DFT results

LAK gives CaScCu2Ge2 [P-3m1, trigonal] a mean atomic volume of 18.8 Å3/atom.

rMS-RPBEl predicts that Mg4PdSn [I422, tetragonal] (constrained to the Mg4PdAl lattice) has a density of electronic states g(E) within roughly 0.2 eV on either side of the Fermi level of 0.402 states/eV per atom.

MACE-MPA-0 (machine-learned potential) gives Hg3S2Se [Immm, orthorhombic] a bulk modulus B of 62 GPa.

r2SCAN+D3(BJ) gives BaBi2S2O4 [C2] (remark: doubtful: it includes the strain energy of another functional's geometry) a formation enthalpy of -1.21 eV atom⁻¹.

r2SCAN+rVV10 predicts that SrGe2Cl6 [C2/m, monoclinic] has a m_e* of 0.62 m_0.

r2SCAN meta-GGA gives BeBiO3 [R3] a static k value of 16.6.

rSCAN gives MgHfSb [P4/nmm, tetragonal] a theoretical band gap of 0.00 eV.

DFT (PBEsol) predicts that Mg3BN3 [P4/mmm] (-1% biaxial strain in the (001) plane) has a strain energy E_s of 1.985 meV/atom and a mean in-plane stress (negative in compression) of -2.946 GPa.